Simulation summary

[DFT (r2SCAN)] Pt2Si3 [P63/mmc, hexagonal]: ρ_calc = 9.91 g/cm^3
[DFT (r2SCAN)] Ba2CaIn3Sn4 [P-4m2, tetragonal] (remark: elastically unstable): ρ_calc = 5.78 g/cm^3
[r2SCAN+rVV10] BaSrMnTe3 [Cmcm, orthorhombic] (remark: elastically unstable): ρ_calc = 5.16 g/cm^3
[r2SCAN+U] Ag2MnF6 [P-3, trigonal]: ρ_calc = 5.44 g/cm^3